SrMgZn, (001) film, about 8 Å thick (on the ordered crystal's own axes), with Ca for the outermost Sr by DFT-r2SCAN -> near-Fermi-level density of states (DOS, window half-width ≈ 0.2 eV) 0.674 states/eV per atom
SrZn₃(100) (Pmmn), 4.3 Å thin film by DFT-r2SCAN (remark: doubtful) -> near-Fermi-level density of states (DOS, window half-width ≈ 0.2 eV) 0.706 states/eV per atom
Pd₅Al₆(110) (C2/m), 11.0 Å thin film by DFT-r2SCAN -> near-Fermi-level density of states (DOS, window half-width ≈ 0.2 eV) 0.425 states/eV per atom
V2Pd (P4/nmm), (100) surface, 5.9 Å film by DFT (LDA) -> near-Fermi-level density of states (DOS, window half-width ≈ 0.2 eV) 1.286 states/eV per atom, spin polarization near EF 27.21 %, maximum local spin moment 1.997 Bohr magnetons
Sc5Fe (C2/m), (100) surface, 15.3 Å film by r2SCAN+rVV10 -> near-Fermi-level density of states (DOS, window half-width ≈ 0.2 eV) 1.115 states/eV per atom
PdAgSn4 (P4/mmm), (101) surface, 7.6 Å film by DFT-r2SCAN (remark: doubtful) -> near-Fermi-level density of states (DOS, window half-width ≈ 0.2 eV) 0.366 states/eV per atom
MgNi2Sb (Fm-3m), (110) surface, 4.3 Å film by DFT-r2SCAN (remark: doubtful) -> near-Fermi-level density of states (DOS, window half-width ≈ 0.2 eV) 0.630 states/eV per atom
Pt₂Cu (Cmcm) by rMS-RPBEl -> near-Fermi-level density of states (DOS, window half-width ≈ 0.2 eV) 0.968 states/eV per atom
2H-vanadium(IV) selenide by LDA (VWN) -> near-Fermi-level density of states (DOS, window half-width ≈ 0.2 eV) 0.583 states/eV per atom, spin polarization near EF -40.87 %, maximum local spin moment 0.777 Bohr magnetons
Hf₄Pd(110) (I4/mmm), 6.8 Å thin film by DFT-r2SCAN -> near-Fermi-level density of states (DOS, window half-width ≈ 0.2 eV) 0.991 states/eV per atom
ytterbium nickel borocarbide (YbNi₂B₂C) (I4/mmm), (100) surface, 3.5 Å thin film by DFT-r2SCAN (remark: doubtful) -> near-Fermi-level density of states (DOS, window half-width ≈ 0.2 eV) 0.875 states/eV per atom
TaMo₃(101) (P4/nmm), 9.2 Å thin film by DFT-r2SCAN -> near-Fermi-level density of states (DOS, window half-width ≈ 0.2 eV) 0.765 states/eV per atom
CoPd, (0001) film, thickness ≈ 8 Å, indexed as {111} in the underlying cubic cell, Pt substituted for the outermost Pd by rMS-RPBEl -> near-Fermi-level density of states (DOS, window half-width ≈ 0.2 eV) 0.669 states/eV per atom, spin polarization near EF -48.41 %, maximum local spin moment 2.043 Bohr magnetons
In₂GaAs₂Sb (P3̄m1) by DFT (LDA) -> near-Fermi-level density of states (DOS, window half-width ≈ 0.2 eV) 0.473 states/eV per atom
NbGa(001) (I4₁/amd), 19.7 Å thin film by BLYP -> near-Fermi-level density of states (DOS, window half-width ≈ 0.2 eV) 0.585 states/eV per atom
NiBiTe(100) (Pmn2₁), 11.9 Å thin film by DFT-PBEsol -> near-Fermi-level density of states (DOS, window half-width ≈ 0.2 eV) 0.618 states/eV per atom
Zr₂NiGe₂ (C2/m) by DFT-r2SCAN -> near-Fermi-level density of states (DOS, window half-width ≈ 0.2 eV) 0.510 states/eV per atom
Mg₃La₂Zn₃ (R3m) by DFT-PBEsol -> near-Fermi-level density of states (DOS, window half-width ≈ 0.2 eV) 0.489 states/eV per atom, Voigt–Reuss–Hill shear modulus 30.96 GPa, Young's modulus E in the Hill approximation 77.64 GPa, C11 96.06 GPa, C12 35.51 GPa, C13 26.56 GPa
NbPt, (100) film, thickness ≈ 9 Å by PBEsol+SOC -> near-Fermi-level density of states (DOS, window half-width ≈ 0.2 eV) 1.014 states/eV per atom
Sc₄CS₃(100) (I4/mmm), 7.6 Å thin film by DFT-HSE06 -> near-Fermi-level density of states (DOS, window half-width ≈ 0.2 eV) 0.276 states/eV per atom
FePt₃Ga(001) (C2/c), 8.7 Å thin film by DFT-r2SCAN -> near-Fermi-level density of states (DOS, window half-width ≈ 0.2 eV) 0.533 states/eV per atom, spin polarization near EF -23.46 %, maximum local spin moment 3.539 Bohr magnetons
EuGe2-type barium silicide(101̄1), 11.6 Å thin film by DFT (LDA) -> near-Fermi-level density of states (DOS, window half-width ≈ 0.2 eV) 0.452 states/eV per atom
Pt₄Ni₃Sn(100) (I4/mmm), 9.7 Å thin film by DFT-r2SCAN -> near-Fermi-level density of states (DOS, window half-width ≈ 0.2 eV) 0.808 states/eV per atom, spin polarization near EF -49.01 %, maximum local spin moment 1.046 Bohr magnetons
Mo₃CrC₄ (Imm2) by DFT-r2SCAN -> near-Fermi-level density of states (DOS, window half-width ≈ 0.2 eV) 0.242 states/eV per atom
Pt2GeSn (Pmmn), (100) surface, 7.9 Å film by r2SCAN+SOC (remark: doubtful) -> near-Fermi-level density of states (DOS, window half-width ≈ 0.2 eV) 0.469 states/eV per atom
BaMgAl2Si (Imm2) by HISS -> near-Fermi-level density of states (DOS, window half-width ≈ 0.2 eV) 0.198 states/eV per atom
Rh₂Zn₄GeSi(112̄0) (P6̄m2), 10.2 Å thin film by DFT-r2SCAN (remark: doubtful: the cells may differ in a second way, such as a distortion that only some of them made, so their differences needn't come from the stated change) -> near-Fermi-level density of states (DOS, window half-width ≈ 0.2 eV) 0.319 states/eV per atom
SrNiCuSi(112̄0) (P6̄m2), 10.1 Å thin film by DFT-HSE06 -> near-Fermi-level density of states (DOS, window half-width ≈ 0.2 eV) 0.449 states/eV per atom
La₂PdAl₆(101̄0) (P3̄m1), 21.0 Å thin film by HISS -> near-Fermi-level density of states (DOS, window half-width ≈ 0.2 eV) 0.447 states/eV per atom
americium monophosphide (AmP) (Fm3̄m), (001) surface, 8.4 Å thin film by DFT-PBEsol (remark: doubtful) -> near-Fermi-level density of states (DOS, window half-width ≈ 0.2 eV) 1.419 states/eV per atom
PdIn₂(100) (I4/mcm), 9.8 Å thin film by DFT-PBEsol -> near-Fermi-level density of states (DOS, window half-width ≈ 0.2 eV) 0.395 states/eV per atom
Mg2Pt (I4/mcm) by DFT-PBEsol (remark: doubtful) -> near-Fermi-level density of states (DOS, window half-width ≈ 0.2 eV) 0.201 states/eV per atom